Simulation summary

DFT-r2SCAN gives Ta2MoFe (space group Fm-3m, no. 225) an elastic shear modulus of 107 GPa and a Young's modulus (Y) of 276 GPa.